Simulation summary

When monoclinic BiSbSTe2 (Cm) is calculated with r²SCAN, the mean bond length at the S site for 3-fold coordination is 2.848 Å.
When the (111) facet of AuCu3-type ScIn3 (12.9-Å-thick slab) is calculated with r²SCAN, the density of states N(E) averaged over approximately EF ± 0.2 eV is 0.496 states/eV per atom.